Formula & Symmetry & Case & Functional & Remark & Result \\
\hline
oxide argyrodite Li₆O₅PBr & - & mobile electrons & HSE06+SOC & - & Seebeck coefficient at 300 K (doping 1e+18 per cm³) -414 μV/K; Seebeck coefficient at 300 K (doping 1e+19 per cm³) -223 μV/K; Seebeck coefficient at 300 K (doping 1e+20 per cm³) -74 μV/K \\
LaMg₃As₃ (lanthanum magnesium arsenide) & P6₃/mmc, hexagonal & mobile holes (h⁺) & r²SCAN+SOC & The undoped crystal's own electrons and holes change the coefficient by 10 μV/K or more up to 10¹⁸ per cm³ at 900 K, and the second set's often at heavier doping and lower temperature too. Those values hang on the gap, and on giving electrons and holes the same relaxation time. r2SCAN usually makes a gap too narrow. HSE06 gives these bands a gap of 1.20 eV & Seebeck coefficient at 300 K (doping 1e+18 per cm³) 505 μV/K; Seebeck coefficient at 300 K (doping 1e+19 per cm³) 313 μV/K; Seebeck coefficient at 300 K (doping 1e+20 per cm³) 157 μV/K; Seebeck coefficient at 300 K (doping 1e+21 per cm³) 53 μV/K \\
rock-salt dysprosium phosphide & - & mobile holes (h⁺) & HSE06 & - & Seebeck coefficient at 300 K (doping 1e+18 per cm³) -6 μV/K; Seebeck coefficient at 300 K (doping 1e+19 per cm³) -6 μV/K; Seebeck coefficient at 300 K (doping 1e+20 per cm³) -4 μV/K; Seebeck coefficient at 300 K (doping 1e+21 per cm³) 17 μV/K \\
SmB3O6 & C2/c & holes & r²SCAN+SOC & - & Seebeck coefficient at 300 K (doping 1e+18 per cm³) 656 μV/K; Seebeck coefficient at 300 K (doping 1e+19 per cm³) 458 μV/K; Seebeck coefficient at 300 K (doping 1e+20 per cm³) 264 μV/K; Seebeck coefficient at 300 K (doping 1e+21 per cm³) 102 μV/K \\
C₆H₈AgN₃O₂ & P2₁, monoclinic & mobile electrons & HSE06+SOC & - & Seebeck coefficient at 300 K (doping 1e+18 per cm³) -646 μV/K; Seebeck coefficient at 300 K (doping 1e+19 per cm³) -448 μV/K; Seebeck coefficient at 300 K (doping 1e+20 per cm³) -250 μV/K; Seebeck coefficient at 300 K (doping 1e+21 per cm³) -68 μV/K \\
Lu4Zr3O12 & P1 & holes & r²SCAN+SOC & The holes are so heavy that they may hop rather than move in bands, which the calculation assumes & Seebeck coefficient at 300 K (doping 1e+18 per cm³) 771 μV/K; Seebeck coefficient at 300 K (doping 1e+19 per cm³) 572 μV/K; Seebeck coefficient at 300 K (doping 1e+20 per cm³) 374 μV/K; Seebeck coefficient at 300 K (doping 1e+21 per cm³) 174 μV/K \\
Cu₂SiO₃ & Imm2, orthorhombic & mobile electrons & r²SCAN+SOC & The undoped crystal's own electrons and holes change the coefficient by 10 μV/K or more up to 10¹⁸ per cm³ at 900 K, and the second set's often at heavier doping and lower temperature too. Those values hang on the gap, and on giving electrons and holes the same relaxation time. r2SCAN usually makes a gap too narrow. HSE06 gives these bands a gap of 2.34 eV & Seebeck coefficient at 300 K (doping 1e+18 per cm³) -431 μV/K; Seebeck coefficient at 300 K (doping 1e+19 per cm³) -238 μV/K; Seebeck coefficient at 300 K (doping 1e+20 per cm³) -84 μV/K \\
KNaS (potassium sodium sulfide) & Pnma, orthorhombic & mobile electrons & r²SCAN+SOC & - & Seebeck coefficient at 300 K (doping 1e+18 per cm³) -345 μV/K; Seebeck coefficient at 300 K (doping 1e+19 per cm³) -161 μV/K; Seebeck coefficient at 300 K (doping 1e+20 per cm³) -45 μV/K \\